DFT results

## orthorhombic Ag2 Ge1 S2 Te1 (Imm2, orthorhombic), (010) surface, d_slab = 5.9 Å
HISS results
E_vac − E_VBM: 5.8 eV

## Sr2Zn3As2O2 (I4/mmm), (100) surface, 8.1 Å film
HSE06 hybrid DFT results
E_vac − E_VBM: 4.1 eV

## tetragonal Rb2 Sn1 Sr1 Te4 (I-42m, tetragonal), (001) surface, d_slab = 11.9 Å
HSE12s results
E_vac − E_VBM: 5.5 eV

## rhombohedral Cl6 Cs1 I1 (R-3m, rhombohedral), (11-20) surface, d_slab = 20.0 Å
HSE06 hybrid DFT results
E_vac − E_VBM: 7.7 eV

## cadmium(II) oxide, slab cut parallel to the (101) plane, about 10 Å thick, with zinc in place of the outermost cadmium
HLE17 results
E_vac − E_VBM: 7.1 eV

## monoclinic Ga1 In2 N4 Sc1 (C2/m, monoclinic), (010) surface, d_slab = 6.4 Å
HSE06 hybrid DFT results
E_vac − E_VBM: 5.0 eV

## monoclinic tellurium disulfide (C2, monoclinic), two-dimensional (2D) nanosheet, 4L
HSE06+D3 results
E_vac − E_VBM: 6.0 eV

## orthorhombic Cd2 Hg1 Se1 Te2 (Cmc2_1, orthorhombic), (010) surface, d_slab = 11.7 Å
TM results
E_vac − E_VBM: 5.3 eV

## Ag2Se (Pnma), (010) surface, 4.8 Å film
HISS+SOC results
E_vac − E_VBM: 6.5 eV

## InScN2 (Pmc21), (010) surface, 12.2 Å film
r2SCAN meta-GGA results
E_vac − E_VBM: 5.3 eV

## orthorhombic strontium trisulfide (Aea2, orthorhombic), (010) surface, d_slab = 12.1 Å
optB88-vdW results
E_vac − E_VBM: 5.1 eV

## tetragonal Ge1 S1 Y1 (P4/nmm, tetragonal), (101) surface, d_slab = 6.9 Å
r2SCAN meta-GGA results
E_vac − E_VBM: 5.2 eV

## cubic H6 Pt1 Rb2 (Fm-3m, cubic), (110) surface, d_slab = 6.0 Å
sX-LDA results
E_vac − E_VBM: 5.8 eV

## tetragonal Ag2 Ga1 In1 Te4 (I-42m, tetragonal), (100) surface, d_slab = 12.5 Å
DFT (PBEsol) results
E_vac − E_VBM: 4.6 eV

## Ba2 S3 Sr1, slab cut parallel to the (100) plane, ~11 Å thick ({110} of the parent cubic lattice), outermost Ba replaced by Ra
HSE06 hybrid DFT results
E_vac − E_VBM: 4.1 eV

## monoclinic Bi1 Lu1 O4 (P2/c, monoclinic), (001) surface, d_slab = 5.4 Å
r2SCAN meta-GGA results
E_vac − E_VBM: 7.5 eV

## monoclinic Ga6 S1 Se3 Te2 (Cm, monoclinic), two-dimensional (2D) nanosheet, 1L
rev-vdW-DF2 results
remark: doubtful
E_vac − E_VBM: 5.7 eV

## orthorhombic ordered InP0.25As0.75 (Pmn2_1, orthorhombic), (100) surface, d_slab = 10.7 Å
HSE06 hybrid DFT results
E_vac − E_VBM: 5.3 eV

## tetragonal indium(III) antimonide (P4_2/mnm, tetragonal), (100) surface, d_slab = 11.9 Å
GAM results
E_vac − E_VBM: 4.6 eV
experiment: InSb (F-43m): ionisation energy 4.9 eV

## rhombohedral As1 I1 Ra2 (R-3m, rhombohedral), (11-20) surface, d_slab = 4.9 Å
r2SCAN+D3(BJ)-ATM results
E_vac − E_VBM: 3.0 eV

## rhombohedral In4 P4 S1 Zn1 (R3m, rhombohedral), (11-20) surface, d_slab = 6.2 Å
HSE12s results
E_vac − E_VBM: 5.7 eV

## tetragonal Cs2 Sn1 Te4 Zn1 (I-42m, tetragonal), (100) surface, d_slab = 9.0 Å
HSE12s+SOC results
E_vac − E_VBM: 5.5 eV

## CuIrS2 (P21/m), (010) surface, 12.5 Å film
r2SCAN meta-GGA results
E_vac − E_VBM: 5.3 eV

## monoclinic rubidium tin trichloride (P2_1/m, monoclinic), (100) surface, d_slab = 10.9 Å
HISS results
E_vac − E_VBM: 6.8 eV

## rhombohedral Gd1 O1 P1 Zn1 (R-3m, rhombohedral), (11-20) surface, d_slab = 9.7 Å
HSE06 hybrid DFT results
E_vac − E_VBM: 4.4 eV

## rhombohedral ordered Rb0.8K0.2H (R-3m, rhombohedral), (11-20) surface, d_slab = 8.3 Å
HSE06 hybrid DFT results
E_vac − E_VBM: 3.9 eV

## trigonal As1 Be1 H1 Sr1 (P3m1, trigonal), (11-20) surface, d_slab = 5.9 Å
r2SCAN+D3(BJ) results
E_vac − E_VBM: 4.2 eV

## hexagonal Ag1 Al2 Au1 O4 (P-6m2, hexagonal), (11-20) surface, d_slab = 7.2 Å
vdW-DF-C09 results
E_vac − E_VBM: 4.7 eV

## trigonal Cd3 Mg1 S1 Te3 (P3m1, trigonal), (11-20) surface, d_slab = 8.9 Å
HSE06 hybrid DFT results
E_vac − E_VBM: 6.0 eV

## monoclinic scandium niobate (C2/m, monoclinic), (110) surface, d_slab = 3.7 Å
DFT (PBEsol) results
E_vac − E_VBM: 7.1 eV

## K2HgSnSe4 (I-42m), (001) surface, 10.4 Å film
HISS results
E_vac − E_VBM: 6.2 eV

## tetragonal niobium mononitride (I4_1md, tetragonal), (110) surface, d_slab = 6.1 Å
LAK results
E_vac − E_VBM: 3.0 eV